First-principles data

formula & functional & energy relative to the initial configuration [eV] \\
\hline
Si: silicon with 2 C added and 4 Si removed, in charge state −2, structure 3c7b0e & PBEsol & -1.91 \\